First-principles data

At the derived from G0W0@HSE06 level, B3NO6 in P1 (start: HSE06) shows a ΔE_g (G₀W₀ − HSE06) of 3.02 eV. According to derived from G0W0@HSE06, In3As4Br9 in R3m (start: HSE06) has a ΔE_g (G₀W₀ − HSE06) of 0.86 eV. According to derived from G0W0@HSE06, Rb4MoS5 in P2_1, monoclinic (start: HSE06) has a ΔE_g (G₀W₀ − HSE06) of 0.88 eV. According to derived from G0W0@HSE06, K2I3Cl in R-3m has a ΔE_g (G₀W₀ − HSE06) of 1.84 eV. According to derived from G0W0@HSE06, Al2(N3)3N in R-3m, rhombohedral has a ΔE_g (G₀W₀ − HSE06) of 2.29 eV. At the derived from G0W0@HSE06 level, TlCd5O(OH)6F5 in Pm (start: HSE06) shows a ΔE_g (G₀W₀ − HSE06) of 1.22 eV. At the derived from G0W0@HSE06 level, silicon monoarsenide (SiAs) in Fd-3m, cubic (start: HSE06) shows a ΔE_g (G₀W₀ − HSE06) of 0.78 eV. At the derived from G0W0@HSE06 level, Na6Cd2O2(O2)3 in P-6m2 shows a ΔE_g (G₀W₀ − HSE06) of 1.82 eV. At the derived from G0W0@HSE06 level, In6As10O23 in Cm, monoclinic (start: HSE06) shows a ΔE_g (G₀W₀ − HSE06) of 0.82 eV.